Computed values

Task: estimate the DFT (r2SCAN) result for the (010) surface of BaMg5Pt2 (space group Immm) (8.2 Å film) (remark: doubtful).
Answer: density of states within about 0.2 eV of the Fermi level 0.479 states/eV per atom

Q: What does r2SCAN+SOC give for the (100) surface plane of MoTa (space group #12) (d$_{slab}$ = 11.9 Å) (remark: doubtful)?
A: The density of states within about 0.2 eV of the Fermi level is 0.705 states/eV per atom.

Task: estimate the r2SCAN+rVV10 result for Ge$_{2}$Ni$_{7}$Si (space group #139).
Answer: density of states within about 0.2 eV of the Fermi level 0.440 states/eV per atom

Task: estimate the DFT (r2SCAN) result for the (110) surface plane of AuGaZn$_{4}$ (space group #123) (d$_{slab}$ = 7.3 Å) (remark: doubtful).
Answer: density of states within about 0.2 eV of the Fermi level 0.233 states/eV per atom

Task: estimate the r2SCAN+SOC result for Nb4RhPt3 (space group P4/mmm).
Answer: density of states within about 0.2 eV of the Fermi level 0.673 states/eV per atom

Q: What does DFT (r2SCAN) give for the (100) surface plane of AuCuGe$_{2}$Sr (space group #119) (d$_{slab}$ = 6.5 Å)?
A: The density of states within about 0.2 eV of the Fermi level is 0.441 states/eV per atom.

Task: estimate the DFT (PBEsol) result for the (001) surface plane of MgY$_{2}$ (space group #63) (d$_{slab}$ = 5.4 Å).
Answer: density of states within about 0.2 eV of the Fermi level 1.304 states/eV per atom

Task: estimate the rev-vdW-DF2 result for a 2D slab of Mo$_{3}$Nb$_{2}$Se$_{10}$ (space group #8) (2-layer stack).
Answer: density of states within about 0.2 eV of the Fermi level 0.266 states/eV per atom